DFT results

compound & symmetry & theory & plasma frequency [eV] & rms Fermi velocity [×10⁵ m/s] & resistivity times mean free path [×10⁻¹⁶ Ω m²] & lowest plasma frequency [eV] & highest plasma frequency [eV] & resistivity times mean free path along best axis [×10⁻¹⁶ Ω m²] \\
\hline
orthorhombic Nb$_3$WMn$_4$ & Pmmm & r2SCAN & 4.86 & 5.75 & 12.4 & 4.52 & 5.06 & 11.3 \\
orthorhombic Ba$_3$In$_8$Ge$_3$ & Immm & r2SCAN & 3.27 & 5.41 & 26.5 & 2.94 & 3.72 & 20.9 \\
tetragonal FeCu$_3$ & P4/mmm & r2SCAN & 5.32 & 5.34 & 9.87 & 4.56 & 5.66 & 8.48 \\
monoclinic ordered Sr$_{1.5}$Ca$_{0.5}$Cu & C2/m & r2SCAN & 2.71 & 3.94 & 28.4 & 2.60 & 2.91 & 25.7 \\